the aqueous conversion of [Co(C6H6O7)(H2O)3]⁺ (octahedral, singlet, ligand bound by 1 alcohol OH and 2 carboxyl O, protonated at carboxyl O and coordinated alcohol O) to [Co(C6H7O7)(OH)(H2O)2]⁺ (octahedral, quintet, ligand bound by 1 alcohol OH and 2 carboxyl O, protonated at carboxyl O ×2 and coordinated alcohol O) (balanced by liquid water; ligand, in any protonation state: citrate) was studied in LC-ωPBE-D3(BJ)/SMD//B3LYP-D4 with no outer waters (remark: not checked against measurements; a species may have a lower form), where its standard Gibbs energy change at 25 °C equals 59.1 kJ/mol.